Simulation summary

Q: What does revPBE give for a neutral S antisite on the Mo site in MoVS2Se2 (P-6m2) (vs. pure elements, 24 atoms/cell) (remark: doubtful: it includes the strain energy of another functional's geometry)?
A: The E_f is 5.86 eV.